CuMnF6 in P-1 by r2SCAN+U -> energy above the convex hull 0.0 meV per atom, ρ 4.19 g/cm^3
C<sub>18</sub>H<sub>13</sub>NO in C2/c, no. 15 by r2SCAN+rVV10 -> electron effective mass along c 2.4 m₀, electron effective mass perpendicular to the bc plane 2.9 m₀, effective electron mass in the b direction 5.1 m₀